Simulation summary

* Ga<sub>2</sub>SeS (space group P3m1, #156), isolated sheet, 1 layer: PBE+D3(BJ) energy of formation -0.57 eV per atom
* cobalt metastannate (space group R-3, #148): revTPSS (remark: doubtful: it includes the strain energy of another functional's geometry) energy of formation -1.32 eV per atom
* niobium monophosphide (110) surface (space group I4<sub>1</sub>md, #109), 10.5 Å film: PBE work function 3.58 eV
* RuIr<sub>2</sub>NiSi<sub>8</sub> (space group P2/m, #10): PET-OMat-S (machine-learned potential) bulk modulus 164 GPa
* (010)-oriented ordered In0.25Ga0.25Al0.5Sb surface (space group Cm, monoclinic), 6.6 Å thin film: r2SCAN surface energy 0.59 J/m²
* GaAlNP (11-20) surface (space group R3m, #160), 6.9 Å film: PET-MAD-S 1.6 (machine-learned potential) surface energy 0.58 J/m²
* VMo<sub>3</sub> (010) surface (space group Cmmm, #65), 8.8 Å film: PBEsol surface energy 3.05 J/m²
* RuB2 (space group Pmmn), Pd substituting for Ru, 1 in 16: PBEsol density of states within about 0.4 eV of the Fermi level 0.287 states/eV per atom
* antimony tritelluride (space group Pnma, #62), isolated sheet, 2 layers: PET-OMAD-S+D3(BJ) (machine-learned potential) cleavage energy 0.84 J/m²
* NbMoS<sub>2</sub>Se<sub>2</sub> (space group Pm, #6): SCAN density of states within about 0.4 eV of the Fermi level 0.481 states/eV per atom
* ZrNbCN (space group P4/mmm, #123), neutral Nb monovacancy, 32-atom cell: optB88-vdW density of states within about 0.4 eV of the Fermi level 0.353 states/eV per atom
* CaMg (11-20) surface (space group R-3m, #166), 14.8 Å film: AM05 work function 1.76 eV
* scheelite hafnium germanate (001) surface, 10.6 Å film: PBEsol calculated smallest direct gap 3.595 eV
* In<sub>2</sub>Ga<sub>3</sub>AlSb<sub>5</sub>As (space group Cm, #8): r2SCAN+rVV10 (remark: doubtful: it includes the strain energy of another functional's geometry) energy of formation -0.20 eV per atom
* MgCd<sub>2</sub>ZnTeS<sub>3</sub> (space group P1, #1): PBEsol mean electron mass 0.15 electron masses
* AgPb, (110) slab, about 13 Å thick, with Hg for the outermost Ag: PBE work function 4.10 eV
* full-Heusler ZrCo<sub>2</sub>Sn (110) surface, 6.6 Å film: PBEsol work function 4.13 eV
* ZrSiC<sub>2</sub> (space group P3m1, #156), P on the C site (site 6 of 6), 1 in 18: PBEsol substitution energy -0.98 eV
* HfTiSi<sub>4</sub> (space group F222, #22): r2SCAN energy of formation -0.48 eV per atom
* Zr<sub>2</sub>Ti<sub>2</sub>Si<sub>3</sub>Ge (space group P1, #1), neutral interstitial O atom, 32-atom cell: LDA density of states within about 0.4 eV of the Fermi level 0.425 states/eV per atom
* Sc3CoC4 (space group Immm), (010) surface, 6.4 Å film: PET-OMat-S (machine-learned potential) surface energy 2.11 J/m²
* ZnSnO3 (space group C2/m): PBE volume 12.8 Å³ per atom
* LiPF6 (space group R-3), Sb substituting for P, 1 in 4: r2SCAN (remark: doubtful: two programs disagree under PBEsol) substitution energy 1.66 eV
* Mg<sub>2</sub>SiGeN<sub>4</sub> (space group Pc, #7): SevenNet-l3i5+D3(BJ) (machine-learned potential) transverse speed of sound in a polycrystal 4.886 km/s, elastic Debye temperature 723.2 K